Computed values

Li3NbO4 (Pmn21)
functional: DFT (PBEsol)
bulk modulus B0: 58 GPa

wurtzite cadmium oxide
functional: DFT (r2SCAN)
bulk modulus B0: 100 GPa
measured: CdO (halite, Fm-3m): bulk modulus = 148 GPa (static compression)

BaPtGa (P4/nmm)
functional: SevenNet-l3i5 (machine-learned potential)
bulk modulus B0: 57 GPa

V2Ru4GaSi (P4_2/mmc, No. 131)
functional: MACE-MPA-0 (machine-learned potential)
bulk modulus B0: 263 GPa

Mg2AgInSe4 (I-42m, No. 121)
functional: optB88-vdW
bulk modulus B0: 48 GPa

Ti2NiPtAl10 (I4/mmm, No. 139)
functional: hybrid DFT (HSE06)
bulk modulus B0: 122 GPa

In3GaP2Sb2 (P3m1, No. 156)
functional: MACE-MPA-0 (machine-learned potential)
bulk modulus B0: 53 GPa

Y2Ir6AlB3 (P-6m2, No. 187)
functional: DFT (r2SCAN)
bulk modulus B0: 234 GPa

Cs2RbK2LiBi2 (R3m, No. 160)
functional: MACE-MPA-0 (machine-learned potential)
bulk modulus B0: 12 GPa

Cd3Zn2Te4Se (Cm, No. 8)
functional: DFT (r2SCAN)
bulk modulus B0: 45 GPa

NbMoC2 (P-62m)
functional: SevenNet-l3i5 (machine-learned potential)
bulk modulus B0: 273 GPa

LiSnAs (R-3m, No. 166)
functional: DFT (PBEsol)
bulk modulus B0: 44 GPa